DFT results

compound & system & theory & remark & result \\
\hline
amorphous indium zinc oxide with an atomic In:Zn ratio of 1:2 & Zn atom (bonded to 4 O at 1.95 to 2.03 Å) (the higher in coupling of 2 such), defect-free, quenched sample 6 & DFT (r2SCAN) & such values missed their lab check; a learned potential made the glass & quadrupole coupling C_Q of ⁶⁷Zn 15.4 MHz; field-gradient asymmetry η 0.88 \\
amorphous Ga-Zn oxide (Ga:Zn = 1:5) & Zn atom (bonded to 4 O; 3.09 Å from the defect) at an O vacancy holding one H (charge +1; as H on metal; the missing O was bonded to 1 Ga and 3 Zn; nearest metals Zn at 1.9 Å, Ga at 2.0 Å, Zn at 2.0 Å, Zn at 2.4 Å and Zn at 3.1 Å) & HSE06 on r2SCAN geometries & such values missed their lab check; a learned potential made the glass & quadrupole coupling C_Q of ⁶⁷Zn 19.7 MHz \\
amorphous gallium zinc oxide with an atomic Ga:Zn ratio of 1:2 & Zn atom (bonded to 4 O; 3.29 Å from the defect) at an O vacancy holding one H (charge +1; as H on metal; the missing O was bonded to 2 Ga and 1 Zn; nearest metals Zn at 1.9 Å, Ga at 2.0 Å, Ga at 2.4 Å, Zn at 3.2 Å and Ga at 3.3 Å) & DFT (r2SCAN) & such values missed their lab check; a learned potential made the glass & quadrupole coupling C_Q of ⁶⁷Zn 20.9 MHz; field-gradient asymmetry η 0.43 \\
amorphous gallium zinc oxide with an atomic Ga:Zn ratio of 2:1 & Zn atom (bonded to 4 O; 3.82 Å from the defect) at interstitial H (charge -1; as H on metal; nearest metals Ga at 1.5 Å, Ga at 3.3 Å, Zn at 3.3 Å, Ga at 3.3 Å and Ga at 3.4 Å) & LAK on r2SCAN geometries & such values missed their lab check; a learned potential made the glass; usually not the lowest form at this charge; includes a lasting rearrangement of the glass; the sign means little, as η is near 1 & quadrupole coupling C_Q of ⁶⁷Zn 9.5 MHz \\
amorphous indium zinc oxide with an atomic In:Zn ratio of 1:3 & Zn atom (bonded to 4 O; 3.34 Å from the defect) at interstitial H (charge -1; as a hydroxyl; nearest metals Zn at 2.3 Å, Zn at 2.5 Å, Zn at 2.7 Å, In at 2.7 Å and In at 2.7 Å) & LAK on r2SCAN geometries & such values missed their lab check; a learned potential made the glass; it may ionize in a larger cell; metals trap two of the electrons, and in HSE06 such forms are almost never as stable as charge +1 & quadrupole coupling C_Q of ⁶⁷Zn -24.4 MHz \\
amorphous indium gallium zinc oxide with an atomic ratio of In:Ga:Zn = 5:1:6 & Zn atom (bonded to 4 O; 3.99 Å from the defect) at interstitial H (charge -1; as H on metal; nearest metals Zn at 1.6 Å, Zn at 1.7 Å, In at 3.1 Å, In at 3.4 Å and Zn at 3.4 Å) & LAK on r2SCAN geometries & such values missed their lab check; a learned potential made the glass; usually not the lowest form at this charge; includes a lasting rearrangement of the glass; the sign means little, as η is near 1 & quadrupole coupling C_Q of ⁶⁷Zn -15.3 MHz \\
amorphous indium gallium zinc oxide with an atomic ratio of In:Ga:Zn = 3:1:1 & Zn atom (bonded to 4 O; 2.54 Å from the defect) at interstitial H (charge -1; as a hydroxyl; nearest metals Zn at 2.5 Å, Ga at 2.7 Å, In at 2.7 Å, Zn at 2.7 Å and In at 2.9 Å) & DFT (r2SCAN) & such values missed their lab check; a learned potential made the glass; it may ionize in a larger cell; metals trap two of the electrons, and in HSE06 such forms are almost never as stable as charge +1 & quadrupole coupling C_Q of ⁶⁷Zn -9.4 MHz; field-gradient asymmetry η 0.50 \\
amorphous indium gallium zinc oxide with an atomic ratio of In:Ga:Zn = 1:1:4 & Zn atom (neighbours O at 1.92, 2.00 and 2.02 Å; H at 1.67 Å; nearest metal Zn at 2.86 Å; 1.67 Å from the defect) at interstitial H (charge -1; as H on metal; nearest metals Zn at 1.7 Å, In at 2.0 Å, Zn at 2.8 Å, In at 3.3 Å and Zn at 3.4 Å) & DFT (r2SCAN) & such values missed their lab check; a learned potential made the glass; usually not the lowest form at this charge & quadrupole coupling C_Q of ⁶⁷Zn 26.3 MHz; field-gradient asymmetry η 0.46 \\